Simulation summary

Al2 N4 Sr3 (space group Pnna) was studied in r2SCAN with independent particles and HSE06's gap, at 589 nm, where its birefringence at 589 nm (if below the direct band gap) equals 0.018 and its refractive index at 589 nm (for photon energies below the direct gap) equals 2.28.
La1 Rh1 Si3 (space group I4mm) was studied in isotropic Eliashberg theory in PBEsol, where its isotropic Eliashberg Tc equals 0.9 K. Experiment gives La1 Rh1 Si3 (I4mm) a superconducting temperature of 2.7 K (tI10 (BaNiSn3 type)).
Within r2SCAN+rVV10, at 0 K, by one route, Cs2 S2 Te1 (space group Cmc2₁) is found to have a spontaneous polarization of 37.6 μC cm⁻².
NaTeO3 (space group Ima2) was studied in r2SCAN meta-GGA, where its volume per atom equals 15.7 Å³ per atom.
Within r2SCAN+rVV10, Br6 Cu2 Rb1 Rh1 (space group P3̄1m) (remark: without LO-TO splitting) is found to have a maximum zone-center phonon frequency (no LO-TO splitting) of 233 cm^-1.
Within r2SCAN, from the optical spectrum, Mg2 Rb1 Sb2 (space group I4/mmm) is found to have a plasma frequency of the conduction electrons of 2.57 eV.
Within r2SCAN meta-GGA, BCN (space group P3m1) is found to have a volume per atom of 5.8 Å³ per atom.
F2 La3 Si3 (space group Cmcm) was studied in r2SCAN+rVV10, where its formation energy per atom equals -2.04 eV per atom.
Ca1 Ge3 Li3 Mg2 (space group P4̄m2) was studied in r2SCAN meta-GGA, where its computed energy band gap equals 0.00 eV.
beta-GaO(OH) (space group Pmn2₁) was studied in r2SCAN+rVV10, where its frequency of the softest optical mode at the Brillouin-zone center equals 158 cm^-1, its wavenumber of the highest vibrational mode at the Brillouin zone center with TO–LO splitting equals 2904 cm^-1 and its average polar-mode frequency ⟨ω⟩ equals 323 cm^-1.
Within r2SCAN meta-GGA, Nb4 O13 Pb3 (space group R3m) is found to have a net magnetic moment μ of 0.00 μ_B/atom.
zinc-blende CdTe was studied in r2SCAN+rVV10, where its net magnetic moment μ equals 0.00 μ_B/atom.
Within r2SCAN meta-GGA, Sr7W4O19 (space group C2/c) is found to have an ion-clamped dielectric constant of 4.20, a frequency of the softest optical mode at the Brillouin-zone center of 53 cm^-1, a wavenumber of the highest vibrational mode at the Brillouin zone center with TO–LO splitting of 880 cm^-1 and an average polar-mode frequency ⟨ω⟩ of 119 cm^-1.
Within r2SCAN meta-GGA, Na1 Sc1 Se3 Zn1 (space group R3m) is found to have a crystallographic density Dx of 4.45 g/cc, a ΔE vs. competing phases of 26 meV/atom and an E_coh per atom of 3.85 eV per atom.
K2NaPtGe4 (space group Pmmn) was studied in r2SCAN+rVV10, where its current spin polarization P (majority minus minority) equals 0.0 %, its rms Fermi velocity equals 5.74 10⁵ m/s, its smallest unscreened plasma frequency for any polarisation direction equals 0.57 eV, its product of bulk resistivity and electron mean free path equals 35.2 10⁻¹⁶ Ω m², its ρλ figure of merit along the optimum axis equals 22.7 10⁻¹⁶ Ω m² and its resistivity × electron MFP, worst axis equals 375.9 10⁻¹⁶ Ω m².
Within DFT (PBEsol), Hg3 Mg4 P2 (space group P3̄m1) (wavelength: 532, thickness: 10) is found to have a smallest principal value of ħω_p of 2.78 eV, a reflectivity R(λ = 532 nm) of 67 %, a −ε′/ε″ (532 nm) of 0.57, a CIE 1976 lightness (L*) of 86, a colour coordinate a* of 1 and a CIE 1976 colour parameter b* of 3.